Calculated properties

crystal & space group & method & remark & E_mix (ref. Ag₂As₂S₃Te₃ and Ag₂As₂S₃Se₃, both Cm) [meV per atom] \\
\hline
Ag₂As₂S₃TeSe₂ & Cm, no. 8 & DFT-PBE & doubtful: the cell and its end members may not have kept one structure & 0.779 \\
Ag₂As₂S₃Te₂Se & Cm, no. 8 & DFT-r2SCAN & doubtful: it includes the strain energy of another functional's geometry & -2.395 \\